Relaxed structures from a DFT study of interstitial O at the Si core of the basal 90° Shockley partial in SiC (P63mc)

They can include metastable forms and reference structures, such as a clean host or a free molecule. Learned potentials proposed many of the starting structures, and made any amorphous part.

The defect in the dipole's cell (C448OSi448), relaxed in r2SCAN:
897
Lattice="19.5527 -20.1928 -1.5565 17.7566 20.1928 1.5522 0 0 12.3107" pbc="T T T"
Si 8.978 -2.388 -0.186
C 8.895 -5.506 -0.063
Si 24.68 -2.075 -0.051
C 17.591 -17.968 0.01
Si 19.378 -17.341 0.007
C 19.458 -15.447 0
Si 15.94 -14.8 0.003
Si 21.246 -14.819 -0.005
C 15.971 -12.909 -0.003
C 21.286 -12.915 -0.011
Si 14.206 -12.282 -0.004
Si 19.514 -12.285 -0.008
Si 24.856 -12.302 -0.02
C 14.206 -10.408 -0.009
C 19.525 -10.392 -0.011
C 24.871 -10.388 -0.017
Si 12.431 -9.797 -0.011
Si 17.746 -9.766 -0.01
Si 28.438 -9.757 -0.016
Si 23.092 -9.742 -0.015
C 12.415 -7.922 -0.019
C 17.726 -7.873 -0.013
C 23.091 -7.827 -0.017
C 28.454 -7.829 -0.01
Si 8.887 -7.356 -0.034
Si 14.174 -7.287 -0.013
Si 19.496 -7.236 -0.015
Si 24.877 -7.174 -0.018
Si 30.255 -7.224 -0.005
C 14.133 -5.41 -0.013
C 19.443 -5.346 -0.019
C 30.3 -5.323 0.004
C 24.861 -5.25 -0.023
Si 10.649 -4.89 -0.021
Si 5.416 -4.812 -0.019
Si 15.877 -4.75 -0.014
Si 21.209 -4.696 -0.024
Si 32.119 -4.716 0.007
Si 26.662 -4.567 0.004
C 10.656 -3.059 -0.013
C 5.499 -2.926 -0.016
C 15.772 -2.859 -0.011
C 21.085 -2.802 -0.033
C 32.236 -2.82 0.02
C 26.655 -2.574 0.035
Si 13.987 -2.256 -0.004
Si 3.8 -2.237 0.017
Si 19.26 -2.194 -0.022
Si 30.472 -2.156 0.028
C 13.776 -0.368 0.019
C 19.028 -0.309 -0.015
C 36.027 -0.307 0.018
Si 0.511 0.322 0.027
Si 32.583 0.346 0.05
C 4.062 -0.344 0.08
C 30.82 -0.274 0.083
Si 5.937 0.245 0.127
Si 11.984 0.228 0.066
Si 27.375 0.517 0.305
Si 9.403 0.204 1.2
Si 25.143 0.525 1.291
C 8.077 -3.028 1.363
C 8.963 2.096 1.413
C 20.24 -17.978 1.549
C 22.122 -15.461 1.536
C 16.809 -15.434 1.542
Si 18.587 -14.807 1.538
Si 23.921 -14.845 1.525
C 13.326 -12.889 1.537
C 18.625 -12.911 1.532
C 23.956 -12.932 1.522
Si 16.858 -12.283 1.533
Si 22.182 -12.288 1.527
C 11.55 -10.417 1.53
C 16.862 -10.4 1.529
C 22.197 -10.385 1.524
C 27.543 -10.403 1.521
Si 9.774 -9.811 1.525
Si 15.086 -9.781 1.53
Si 20.414 -9.756 1.527
Si 25.766 -9.743 1.521
C 9.768 -7.947 1.512
C 15.067 -7.897 1.525
C 20.401 -7.854 1.524
C 25.773 -7.817 1.522
Si 11.533 -7.33 1.526
Si 16.828 -7.258 1.526
Si 22.179 -7.213 1.521
Si 27.56 -7.173 1.526
C 6.263 -5.456 1.518
C 11.513 -5.468 1.527
C 16.776 -5.373 1.524
C 22.135 -5.315 1.515
C 27.574 -5.244 1.534
Si 8.035 -4.878 1.458
Si 13.245 -4.791 1.525
Si 18.531 -4.725 1.52
Si 23.914 -4.653 1.509
Si 29.41 -4.659 1.542
C 2.902 -2.871 1.548
C 13.168 -2.9 1.534
C 18.41 -2.833 1.517
C 23.809 -2.753 1.488
Si 6.379 -2.357 1.528
Si 11.397 -2.313 1.522
Si 16.606 -2.218 1.529
Si 21.95 -2.167 1.501
C 16.375 -0.332 1.546
C 21.683 -0.287 1.499
Si 19.877 0.333 1.519
C 14.37 2.177 1.543
C 19.708 2.225 1.527
C 24.922 2.368 1.511
Si 5.184 2.8 1.549
Si 10.746 2.758 1.512
Si 16.14 2.823 1.536
Si 21.449 2.874 1.524
C 5.249 4.702 1.538
C 10.683 4.661 1.528
C 16.058 4.713 1.535
C 21.383 4.758 1.535
Si 7.056 5.312 1.509
Si 12.464 5.316 1.535
Si 17.827 5.359 1.534
Si 23.133 5.415 1.548
C 7.079 7.235 1.526
C 12.442 7.226 1.538
C 17.794 7.253 1.538
C 23.112 7.291 1.547
Si 10.654 7.855 1.537
Si 16.01 7.87 1.539
Si 21.336 7.893 1.541
C 10.662 9.771 1.543
C 16.01 9.763 1.544
C 21.329 9.769 1.541
C 26.645 9.773 1.54
Si 14.233 10.398 1.545
Si 19.559 10.398 1.543
Si 24.87 10.383 1.54
C 19.578 12.288 1.547
C 24.87 12.25 1.536
Si 21.353 12.9 1.544
C 21.398 14.781 1.547
C 29.492 -2.762 1.558
Si 33.164 -2.186 1.563
Si 27.703 -2.06 1.615
C 11.151 -0.423 1.587
C 1.356 -0.316 1.567
C 33.428 -0.294 1.572
Si 3.16 0.305 1.578
Si 14.557 0.284 1.575
Si 35.201 0.331 1.565
Si 29.989 0.379 1.605
C 3.357 2.197 1.559
C 30.091 2.279 1.587
Si 31.865 2.886 1.571
Si 26.664 2.988 1.6
C 26.659 4.844 1.577
C 31.922 4.772 1.561
Si 28.422 5.45 1.56
C 28.424 7.315 1.55
Si 26.649 7.912 1.551
C 14.262 12.302 1.552
Si 16.05 12.925 1.552
C 16.112 14.818 1.559
Si 17.906 15.448 1.557
C 18.024 17.344 1.567
Si 16.278 17.99 1.57
C 6.748 -0.521 1.762
C 28.207 -0.217 1.797
C 8.279 -0.527 2.474
Si 8.813 -2.358 2.906
C 24.438 -0.223 2.928
Si 8.887 -7.342 3.046
C 8.884 -5.482 3.02
Si 10.623 -4.835 3.048
C 21.087 -2.81 3.04
Si 24.701 -2.105 3.011
C 19.03 -0.314 3.047
Si 22.559 0.368 3.005
Si 7.94 2.721 2.973
C 7.952 4.645 3.026
C 17.581 -17.966 3.089
Si 19.371 -17.34 3.085
C 19.454 -15.447 3.078
Si 15.949 -14.786 3.081
Si 21.243 -14.818 3.073
C 15.978 -12.901 3.075
C 21.285 -12.915 3.067
Si 14.208 -12.284 3.077
Si 19.513 -12.285 3.07
Si 24.857 -12.304 3.058
C 14.208 -10.41 3.071
C 19.524 -10.393 3.067
C 24.872 -10.39 3.061
Si 12.433 -9.802 3.068
Si 17.745 -9.767 3.068
Si 28.437 -9.754 3.062
Si 23.09 -9.747 3.063
C 12.421 -7.933 3.06
C 17.725 -7.874 3.065
C 23.085 -7.835 3.061
C 28.45 -7.821 3.07
Si 14.176 -7.289 3.063
Si 19.495 -7.239 3.063
Si 24.868 -7.186 3.059
Si 30.247 -7.207 3.08
C 14.136 -5.411 3.06
C 19.442 -5.349 3.059
C 24.845 -5.274 3.053
C 30.281 -5.291 3.095
Si 5.417 -4.818 3.067
Si 15.876 -4.749 3.063
Si 21.209 -4.702 3.053
Si 32.108 -4.703 3.087
Si 26.638 -4.607 3.066
C 5.504 -2.94 3.076
C 10.579 -2.94 3.053
C 15.767 -2.857 3.065
C 32.21 -2.808 3.102
C 26.591 -2.677 3.066
Si 13.977 -2.25 3.077
Si 3.795 -2.247 3.087
Si 19.263 -2.198 3.052
Si 30.44 -2.115 3.105
C 13.686 -0.369 3.13
C 3.978 -0.348 3.12
C 30.853 -0.252 3.1
C 36.032 -0.305 3.113
Si 0.523 0.322 3.116
Si 17.231 0.311 3.069
Si 32.595 0.354 3.103
C 6.069 2.134 3.071
C 11.654 2.119 3.082
C 17.056 2.205 3.07
C 22.348 2.252 3.054
C 32.718 2.25 3.107
Si 2.492 2.834 3.103
Si 13.442 2.783 3.082
Si 18.809 2.847 3.063
Si 24.072 2.92 3.071
Si 34.492 2.868 3.099
Si 29.28 2.993 3.117
C 13.37 4.681 3.075
C 18.729 4.734 3.07
C 24.025 4.796 3.085
C 29.299 4.845 3.097
Si 9.756 5.281 3.063
Si 15.149 5.336 3.075
Si 20.488 5.38 3.071
Si 25.776 5.444 3.107
Si 31.07 5.43 3.097
C 9.757 7.21 3.074
C 15.119 7.238 3.078
C 20.457 7.267 3.077
C 25.766 7.31 3.093
Si 7.979 7.868 3.069
Si 13.332 7.859 3.079
Si 18.679 7.881 3.077
Si 23.991 7.907 3.084
Si 29.31 7.912 3.09
C 13.336 9.763 3.084
C 18.674 9.767 3.081
C 23.985 9.772 3.079
Si 11.559 10.413 3.085
Si 16.901 10.398 3.083
Si 22.213 10.393 3.08
C 11.583 12.33 3.095
C 16.927 12.295 3.089
C 22.222 12.272 3.082
Si 13.381 12.94 3.094
Si 18.707 12.918 3.088
Si 23.995 12.869 3.074
C 13.438 14.836 3.104
C 18.765 14.807 3.094
Si 20.549 15.428 3.09
Si 15.245 15.459 3.101
C 15.366 17.354 3.112
Si 18.926 17.979 3.107
Si 5.77 0.242 3.151
Si 11.812 0.218 3.182
C 27.527 2.38 3.158
Si 27.889 0.573 3.476
Si 8.341 0.214 4.294
C 8.063 -3.008 4.496
C 21.679 -0.286 4.531
Si 29.979 0.536 4.536
C 8.793 2.083 4.503
C 20.233 -17.977 4.624
Si 22.039 -17.356 4.621
C 22.12 -15.46 4.611
C 16.804 -15.438 4.621
Si 18.583 -14.81 4.618
Si 23.92 -14.844 4.6
C 13.32 -12.899 4.616
C 18.624 -12.913 4.611
C 23.955 -12.932 4.598
Si 16.857 -12.284 4.614
Si 22.18 -12.289 4.604
C 11.55 -10.419 4.608
C 16.862 -10.4 4.61
C 22.195 -10.388 4.603
C 27.542 -10.403 4.598
Si 9.775 -9.813 4.6
Si 15.086 -9.781 4.609
Si 20.413 -9.757 4.605
Si 25.765 -9.745 4.6
C 9.769 -7.949 4.585
C 15.066 -7.896 4.604
C 20.399 -7.856 4.602
C 25.768 -7.82 4.601
Si 11.532 -7.328 4.59
Si 16.828 -7.258 4.604
Si 22.177 -7.215 4.599
Si 27.553 -7.17 4.61
C 6.264 -5.463 4.599
C 11.511 -5.463 4.581
C 16.775 -5.373 4.601
C 22.134 -5.318 4.593
C 27.546 -5.236 4.621
Si 8.027 -4.87 4.557
Si 13.251 -4.802 4.599
Si 18.53 -4.726 4.597
Si 23.913 -4.658 4.589
Si 29.353 -4.604 4.618
C 2.905 -2.865 4.629
C 13.182 -2.922 4.606
C 18.409 -2.835 4.591
C 23.816 -2.754 4.566
C 29.353 -2.629 4.627
Si 11.416 -2.366 4.622
Si 6.383 -2.298 4.612
Si 16.607 -2.218 4.601
Si 21.951 -2.165 4.573
Si 33.149 -2.179 4.635
C 16.383 -0.333 4.602
Si 14.58 0.285 4.627
Si 19.872 0.332 4.57
Si 35.176 0.334 4.649
Si 25.106 0.393 4.553
C 3.371 2.192 4.645
C 14.384 2.18 4.614
C 19.706 2.224 4.596
C 24.947 2.29 4.612
Si 10.677 2.685 4.596
Si 5.203 2.786 4.633
Si 16.145 2.826 4.607
Si 21.449 2.87 4.592
Si 31.893 2.931 4.645
C 10.651 4.62 4.608
C 5.256 4.692 4.619
C 16.061 4.715 4.61
C 21.382 4.756 4.605
C 31.94 4.803 4.636
Si 7.063 5.299 4.589
Si 12.447 5.296 4.612
Si 17.828 5.36 4.608
Si 23.132 5.416 4.612
Si 28.421 5.441 4.644
C 7.081 7.227 4.604
C 12.434 7.215 4.616
C 17.794 7.254 4.614
C 23.111 7.291 4.618
C 28.424 7.309 4.632
Si 10.651 7.855 4.614
Si 16.011 7.87 4.616
Si 21.336 7.894 4.615
Si 26.649 7.911 4.629
C 10.66 9.772 4.62
C 16.01 9.764 4.621
C 21.329 9.769 4.618
C 26.645 9.771 4.617
Si 14.234 10.4 4.623
Si 19.559 10.398 4.62
Si 24.871 10.385 4.616
C 14.263 12.305 4.631
C 19.578 12.287 4.625
C 24.872 12.255 4.612
Si 16.051 12.926 4.63
Si 21.352 12.899 4.622
C 16.113 14.819 4.638
C 21.397 14.779 4.626
Si 17.907 15.449 4.636
C 18.026 17.346 4.647
Si 27.385 -2.06 4.673
C 6.598 -0.401 4.692
C 1.373 -0.316 4.663
C 33.383 -0.287 4.656
Si 3.189 0.3 4.68
C 30.141 2.388 4.653
Si 26.659 2.976 4.675
C 26.654 4.835 4.652
Si 16.279 17.991 4.652
C 11.02 -0.537 4.832
C 26.874 -0.231 4.8
C 9.482 -0.556 5.512
Si 8.978 -2.388 5.97
C 24.195 -0.251 6.046
C 21.285 -12.917 6.146
Si 19.513 -12.287 6.149
Si 24.855 -12.303 6.136
C 14.205 -10.411 6.148
C 19.524 -10.394 6.145
C 24.87 -10.39 6.139
Si 12.43 -9.798 6.145
Si 17.745 -9.767 6.147
Si 28.437 -9.756 6.139
Si 23.089 -9.748 6.141
C 12.415 -7.923 6.137
C 17.725 -7.874 6.143
C 23.083 -7.836 6.14
C 28.45 -7.825 6.145
Si 8.888 -7.356 6.121
Si 14.174 -7.287 6.143
Si 19.495 -7.238 6.141
Si 24.866 -7.188 6.139
Si 30.245 -7.207 6.141
C 8.895 -5.507 6.093
C 14.134 -5.41 6.143
C 19.441 -5.348 6.137
C 24.838 -5.276 6.139
C 30.276 -5.29 6.142
Si 10.649 -4.89 6.135
Si 5.417 -4.812 6.137
Si 15.877 -4.75 6.141
Si 21.207 -4.7 6.13
C 10.656 -3.059 6.143
C 5.5 -2.926 6.14
C 15.773 -2.859 6.143
C 21.083 -2.807 6.114
Si 19.257 -2.194 6.125
Si 24.638 -2.104 6.141
C 19.011 -0.311 6.109
C 30.652 -0.222 6.146
Si 17.212 0.312 6.139
Si 22.447 0.359 6.086
C 11.681 2.12 6.138
C 17.048 2.205 6.145
C 22.322 2.255 6.128
Si 7.951 2.725 6.091
Si 13.455 2.794 6.146
Si 18.802 2.847 6.136
Si 24.044 2.94 6.131
C 7.956 4.648 6.126
C 18.727 4.734 6.144
C 24.014 4.809 6.147
Si 9.757 5.284 6.143
Si 15.152 5.339 6.149
Si 20.486 5.381 6.143
Si 7.979 7.868 6.146
C 17.575 -17.969 6.166
Si 19.369 -17.343 6.163
C 19.453 -15.449 6.157
Si 15.934 -14.803 6.159
Si 21.243 -14.821 6.151
C 15.968 -12.912 6.152
Si 14.203 -12.287 6.154
Si 32.097 -4.695 6.154
Si 26.629 -4.611 6.183
C 32.181 -2.79 6.159
C 26.568 -2.679 6.242
Si 13.987 -2.256 6.15
Si 3.801 -2.237 6.173
Si 30.392 -2.112 6.156
C 13.776 -0.368 6.172
C 4.064 -0.344 6.237
C 36.016 -0.305 6.184
Si 11.984 0.228 6.22
Si 0.506 0.323 6.189
Si 32.501 0.364 6.167
C 6.1 2.143 6.188
C 32.699 2.249 6.184
C 27.492 2.349 6.231
Si 29.256 2.935 6.2
Si 34.482 2.863 6.18
C 13.375 4.688 6.15
C 29.285 4.808 6.186
Si 25.772 5.443 6.181
Si 31.058 5.414 6.176
C 9.758 7.212 6.151
C 15.121 7.24 6.154
C 20.457 7.268 6.152
C 25.765 7.309 6.17
Si 13.332 7.858 6.154
Si 18.678 7.881 6.154
Si 23.99 7.907 6.157
Si 29.308 7.91 6.17
C 13.336 9.762 6.159
C 18.674 9.767 6.159
C 23.985 9.772 6.155
Si 11.559 10.413 6.16
Si 16.901 10.398 6.161
Si 22.213 10.392 6.157
C 11.584 12.33 6.167
C 16.928 12.295 6.167
C 22.222 12.271 6.159
Si 13.38 12.944 6.17
Si 18.708 12.918 6.166
Si 23.996 12.865 6.154
C 13.434 14.842 6.179
C 18.766 14.808 6.172
Si 20.55 15.431 6.169
Si 15.241 15.462 6.177
C 15.355 17.36 6.187
Si 18.929 17.98 6.188
Si 5.938 0.245 6.283
Si 27.127 0.533 6.524
Si 9.404 0.204 7.356
C 8.078 -3.029 7.519
Si 24.973 0.538 7.536
Si 8.036 -4.878 7.613
C 21.582 -0.288 7.604
Si 19.824 0.334 7.646
C 8.964 2.096 7.568
C 20.235 -17.98 7.702
C 22.121 -15.463 7.691
C 16.8 -15.442 7.698
Si 18.581 -14.812 7.694
Si 23.921 -14.846 7.68
C 13.32 -12.903 7.695
C 18.622 -12.914 7.688
C 23.956 -12.933 7.678
Si 16.854 -12.289 7.69
Si 22.181 -12.289 7.683
C 11.55 -10.421 7.686
C 16.861 -10.403 7.686
C 22.196 -10.387 7.682
C 27.543 -10.404 7.676
Si 9.775 -9.813 7.681
Si 15.086 -9.783 7.686
Si 20.413 -9.757 7.683
Si 25.766 -9.745 7.678
C 9.769 -7.948 7.667
C 15.067 -7.898 7.681
C 20.399 -7.856 7.68
C 25.771 -7.82 7.679
Si 11.533 -7.33 7.681
Si 16.828 -7.258 7.681
Si 22.176 -7.215 7.678
Si 27.559 -7.177 7.69
C 6.264 -5.457 7.673
C 11.513 -5.468 7.683
C 16.776 -5.372 7.68
C 22.128 -5.319 7.674
C 27.57 -5.254 7.703
Si 13.245 -4.79 7.681
Si 18.53 -4.723 7.675
Si 23.905 -4.659 7.675
Si 29.401 -4.661 7.698
C 2.901 -2.87 7.703
C 13.169 -2.899 7.69
C 18.41 -2.829 7.67
C 23.779 -2.767 7.666
C 29.473 -2.762 7.713
Si 6.379 -2.358 7.684
Si 11.398 -2.313 7.677
Si 16.606 -2.215 7.683
Si 21.923 -2.16 7.657
Si 33.136 -2.183 7.703
C 11.153 -0.423 7.743
C 1.355 -0.317 7.722
C 16.375 -0.33 7.696
C 33.341 -0.288 7.711
Si 3.16 0.304 7.733
Si 14.558 0.284 7.728
Si 35.156 0.332 7.714
Si 29.907 0.388 7.741
C 3.356 2.197 7.715
C 14.37 2.177 7.697
C 19.689 2.228 7.671
C 30.076 2.274 7.74
C 24.877 2.399 7.692
Si 5.183 2.8 7.704
Si 10.747 2.757 7.668
Si 16.139 2.823 7.688
Si 21.428 2.881 7.663
Si 31.851 2.882 7.725
C 5.249 4.702 7.694
C 10.684 4.66 7.684
C 16.058 4.714 7.688
C 21.375 4.763 7.681
C 26.65 4.843 7.733
C 31.915 4.767 7.716
Si 7.056 5.312 7.664
Si 12.464 5.316 7.69
Si 17.827 5.358 7.686
Si 23.126 5.422 7.686
Si 28.419 5.437 7.723
C 7.078 7.235 7.681
C 12.442 7.226 7.693
C 17.794 7.253 7.692
C 23.11 7.295 7.694
C 28.423 7.306 7.71
Si 10.654 7.854 7.691
Si 16.01 7.87 7.694
Si 21.334 7.894 7.692
Si 26.649 7.91 7.707
C 10.66 9.771 7.696
C 16.01 9.763 7.699
C 21.329 9.77 7.695
C 26.646 9.771 7.695
Si 14.233 10.399 7.7
Si 19.559 10.399 7.698
Si 24.87 10.382 7.695
C 24.87 12.249 7.691
C 14.262 12.304 7.705
C 19.578 12.288 7.703
Si 16.05 12.927 7.706
Si 21.353 12.9 7.699
C 16.111 14.821 7.713
C 21.399 14.781 7.703
Si 17.905 15.449 7.712
C 18.02 17.346 7.722
Si 16.273 17.992 7.725
Si 27.673 -2.09 7.76
Si 26.636 2.99 7.753
C 6.75 -0.522 7.918
C 28.136 -0.23 7.868
C 8.28 -0.527 8.629
C 24.102 -0.224 9.044
Si 8.813 -2.358 9.061
Si 22.377 0.371 9.124
Si 7.94 2.721 9.128
C 17.578 -17.97 9.241
Si 19.369 -17.342 9.239
C 19.453 -15.448 9.232
Si 15.938 -14.803 9.238
Si 21.242 -14.819 9.228
C 15.97 -12.913 9.231
C 21.284 -12.916 9.223
Si 14.205 -12.288 9.232
Si 19.512 -12.286 9.226
Si 24.858 -12.304 9.214
C 14.207 -10.414 9.225
C 19.524 -10.393 9.223
C 24.872 -10.39 9.217
Si 12.433 -9.802 9.223
Si 17.745 -9.768 9.224
Si 28.438 -9.757 9.218
Si 23.092 -9.744 9.219
C 12.422 -7.933 9.215
C 17.725 -7.874 9.221
C 23.089 -7.829 9.217
C 28.453 -7.829 9.226
Si 8.887 -7.343 9.201
Si 14.177 -7.288 9.217
Si 19.495 -7.237 9.219
Si 24.875 -7.177 9.216
Si 30.253 -7.223 9.226
C 8.884 -5.483 9.176
C 14.137 -5.41 9.216
C 19.441 -5.346 9.216
C 24.857 -5.258 9.214
C 30.295 -5.322 9.233
Si 5.417 -4.818 9.222
Si 10.623 -4.835 9.203
Si 15.877 -4.748 9.219
Si 21.206 -4.697 9.21
Si 32.113 -4.712 9.236
Si 26.658 -4.577 9.24
C 5.504 -2.94 9.231
C 10.579 -2.94 9.208
C 15.77 -2.854 9.222
C 21.077 -2.803 9.202
C 32.22 -2.814 9.247
Si 3.795 -2.247 9.242
Si 13.978 -2.249 9.233
Si 19.255 -2.191 9.21
Si 24.658 -2.063 9.185
C 19.015 -0.308 9.205
Si 17.222 0.313 9.226
C 6.069 2.134 9.226
C 11.655 2.119 9.238
C 17.05 2.207 9.225
C 22.291 2.267 9.203
Si 13.444 2.782 9.238
Si 18.801 2.849 9.217
Si 24.004 2.975 9.213
C 7.953 4.645 9.181
C 13.371 4.681 9.23
C 18.728 4.735 9.224
C 24 4.831 9.235
Si 9.756 5.281 9.218
Si 15.15 5.335 9.23
Si 20.486 5.382 9.225
C 9.758 7.21 9.229
C 15.12 7.238 9.233
C 20.458 7.269 9.231
C 25.763 7.31 9.249
Si 7.979 7.868 9.224
Si 13.332 7.858 9.234
Si 18.679 7.881 9.232
Si 23.988 7.907 9.237
Si 29.307 7.907 9.247
C 13.336 9.763 9.238
C 18.673 9.767 9.236
C 23.984 9.771 9.234
Si 11.559 10.413 9.234
Si 16.901 10.398 9.238
Si 22.212 10.393 9.235
C 11.582 12.332 9.237
C 16.927 12.296 9.244
C 22.222 12.272 9.237
Si 13.378 12.944 9.242
Si 18.707 12.918 9.243
Si 23.996 12.868 9.23
C 13.431 14.843 9.246
C 18.765 14.807 9.248
Si 20.549 15.428 9.245
C 26.645 -2.617 9.272
Si 30.451 -2.155 9.258
C 13.691 -0.367 9.287
C 3.979 -0.348 9.274
C 30.733 -0.262 9.286
C 36.013 -0.306 9.252
Si 5.77 0.242 9.306
Si 11.815 0.219 9.338
Si 0.513 0.321 9.264
Si 32.527 0.348 9.267
C 32.695 2.238 9.264
C 27.504 2.351 9.301
Si 2.49 2.833 9.257
Si 29.264 2.939 9.283
Si 34.477 2.86 9.256
C 29.289 4.806 9.264
Si 25.765 5.445 9.262
Si 31.058 5.41 9.257
Si 15.238 15.463 9.25
C 15.347 17.363 9.257
Si 18.925 17.979 9.261
Si 27.58 0.518 9.492
O 26.184 0.001 10.092
Si 8.341 0.214 10.449
Si 24.769 0.538 10.589
C 9.769 -7.949 10.74
Si 11.532 -7.327 10.745
C 11.511 -5.463 10.736
C 22.138 -5.31 10.749
Si 8.027 -4.87 10.712
Si 23.918 -4.645 10.744
C 8.063 -3.009 10.651
C 23.81 -2.745 10.729
Si 21.94 -2.154 10.734
C 21.63 -0.277 10.714
Si 19.845 0.335 10.744
C 8.794 2.083 10.658
Si 7.063 5.299 10.744
C 20.236 -17.977 10.776
Si 22.041 -17.356 10.775
C 22.121 -15.46 10.765
C 16.805 -15.44 10.776
Si 18.584 -14.81 10.772
Si 23.92 -14.844 10.755
C 13.321 -12.901 10.771
C 18.624 -12.913 10.766
C 23.956 -12.931 10.753
Si 16.855 -12.288 10.768
Si 22.181 -12.287 10.759
C 11.551 -10.419 10.761
C 16.861 -10.402 10.763
C 22.197 -10.384 10.758
C 27.543 -10.405 10.754
Si 9.775 -9.813 10.755
Si 15.086 -9.78 10.762
Si 20.415 -9.755 10.76
Si 25.767 -9.743 10.755
C 15.066 -7.895 10.759
C 20.402 -7.852 10.757
C 25.774 -7.816 10.756
Si 16.828 -7.257 10.759
Si 22.181 -7.209 10.754
Si 27.56 -7.17 10.765
C 6.264 -5.463 10.754
C 16.776 -5.371 10.757
C 27.575 -5.235 10.776
Si 13.252 -4.801 10.755
Si 18.53 -4.723 10.754
Si 29.413 -4.666 10.777
C 2.903 -2.865 10.783
C 13.183 -2.921 10.762
C 18.409 -2.83 10.752
C 29.499 -2.773 10.796
Si 11.417 -2.366 10.777
Si 6.383 -2.298 10.766
Si 16.607 -2.216 10.76
Si 33.16 -2.19 10.789
Si 27.717 -2.036 10.838
C 6.598 -0.402 10.847
C 1.37 -0.317 10.81
C 16.39 -0.33 10.767
C 33.379 -0.295 10.798
Si 3.187 0.3 10.832
Si 14.583 0.286 10.788
Si 35.173 0.33 10.794
C 3.371 2.191 10.798
C 14.386 2.18 10.771
C 19.69 2.228 10.758
C 30.097 2.276 10.824
C 24.867 2.37 10.751
Si 10.678 2.685 10.751
Si 5.203 2.786 10.787
Si 16.147 2.826 10.766
Si 21.427 2.88 10.753
Si 31.863 2.885 10.808
Si 26.633 2.961 10.83
C 10.651 4.62 10.763
C 5.256 4.692 10.774
C 16.063 4.715 10.767
C 21.375 4.763 10.766
C 26.644 4.823 10.805
C 31.921 4.769 10.796
Si 12.448 5.296 10.767
Si 17.83 5.36 10.766
Si 23.122 5.43 10.775
Si 28.415 5.429 10.8
C 7.081 7.227 10.759
C 12.435 7.215 10.771
C 17.796 7.254 10.771
C 23.107 7.3 10.777
C 28.421 7.301 10.786
Si 10.653 7.855 10.768
Si 16.012 7.87 10.772
Si 21.333 7.896 10.773
Si 26.648 7.909 10.784
C 10.662 9.772 10.773
C 16.01 9.764 10.776
C 21.327 9.771 10.774
C 26.645 9.77 10.773
Si 14.234 10.4 10.776
Si 19.558 10.399 10.776
Si 24.87 10.384 10.772
C 14.261 12.305 10.781
C 19.577 12.288 10.78
C 24.871 12.254 10.768
Si 16.049 12.927 10.782
Si 21.352 12.899 10.777
C 16.11 14.821 10.788
C 21.397 14.779 10.781
Si 17.905 15.45 10.788
C 18.02 17.348 10.797
Si 16.271 17.991 10.8
Si 30.001 0.384 10.893
C 11.021 -0.536 10.987
C 28.278 -0.2 11.055
C 9.482 -0.556 11.667
C 24.222 -0.223 12.176
Si 7.951 2.725 12.246
Si 17.22 0.312 12.311
Si 22.451 0.368 12.256
C 6.1 2.143 12.343
C 11.681 2.12 12.293
C 17.051 2.205 12.308
C 32.711 2.239 12.345
C 22.317 2.262 12.289
Si 13.456 2.794 12.302
Si 18.805 2.846 12.302
Si 34.488 2.862 12.336
Si 24.03 2.966 12.302
C 7.956 4.648 12.281
C 13.376 4.688 12.306
C 18.728 4.734 12.306
C 24.009 4.823 12.314
C 29.29 4.808 12.339
Si 9.757 5.285 12.298
Si 15.153 5.339 12.305
Si 20.487 5.381 12.308
Si 25.772 5.442 12.339
Si 31.059 5.412 12.332
C 9.759 7.212 12.306
C 15.122 7.239 12.309
C 20.458 7.268 12.312
C 25.765 7.308 12.325
Si 7.979 7.868 12.301
Si 13.333 7.857 12.309
Si 18.679 7.881 12.311
Si 23.99 7.906 12.317
Si 29.309 7.91 12.322
C 13.338 9.761 12.314
C 18.673 9.767 12.314
C 23.985 9.771 12.312
Si 11.561 10.409 12.315
Si 16.901 10.398 12.316
Si 22.213 10.392 12.313
C 11.587 12.322 12.321
C 16.926 12.296 12.321
C 22.222 12.271 12.315
Si 13.382 12.938 12.323
Si 18.706 12.919 12.32
Si 23.996 12.865 12.309
C 13.44 14.834 12.33
C 18.764 14.808 12.325
Si 20.549 15.431 12.323
Si 15.245 15.459 12.331
C 15.363 17.356 12.34
Si 18.927 17.98 12.34
C 27.501 2.369 12.383
Si 29.26 2.934 12.356
